Simulation summary

Calculations on the (001) surface of RhGe in Pnma (9.7 Å film) with LDA yield a work function of 4.63 eV.
Calculations on the (1 1 0) surface plane of HfTiSi4 in F222 (4.3 Å slab) with PW91 yield a work function of 3.66 eV.
Calculations on the (11-20) surface plane of aluminum diboride (AlB2) in P6/mmm (9.0 Å slab) with LDA yield a work function of 4.99 eV.
Calculations on the (1 1 1) surface plane of Au3Cu in Pm-3m (6.9 Å slab) with r²SCAN yield a work function of 5.14 eV.
With LDA, we obtain for an isolated sheet of Ta2SSe3 in R3m (2 ML) a work function of 5.81 eV.
Calculations on the (001) surface of rock-salt ScSb in Fm-3m (14.7 Å film) with GGA-PBEsol yield a work function of 4.38 eV.
With GGA-PBE, we obtain for the (0 1 0) surface plane of orthorhombic iron tetraboride (5.3 Å slab) (remark: doubtful) a work function of 5.86 eV.
Calculations on the (1 0 0) surface plane of Ga4AlAs5 in I-4 (4.5 Å slab) with GGA-PBE yield a work function of 4.69 eV.